When a Ge dangling bond (O_3≡Ge•) near the nitrided GeO2/Ge(001) interface (within non-crystalline GeO2, 5.1 Å from interface no. 1) is calculated with r2SCAN (remark: one site in one model; shallow levels aren't counted; the defect moves or rebonds away from this site), the thermodynamically stable charge state with the Fermi level at the Ge valence band maximum is 1 e and the stable charge state at the Ge CBM is -1 e. We ran HSE06 on a Ge dangling bond (backed by two Ge and one O) near the interface of Al2O3 on Ge(001) (0.8 Å into the Ge from interface 1, the upper (001) face of Ge against Al2O3) (remark: one site in one model; shallow levels aren't counted) and found that its thermodynamically stable charge state with the Fermi level at the Ge valence band maximum is 0.00 e and its stable charge state at the Ge CBM is -1 e.